crystal	case	method	remark	absolute in-plane shear surface stress parallel to the 5.06 Å cell edge [N/m]
a free-standing (112) film of 8 cation layers cut from tetragonal (P42/nmc) Hf0.5Zr0.5O2	indexed on a 3.6 × 3.6 × 5.2 Å cell, Hf and Zr in alternate planes, with 1 × (O replaced by NH) on each face per 37 Å² cell	r²SCAN+rVV10	not checked against measurements; it may have no barrier to the lower form; only metastable	0.01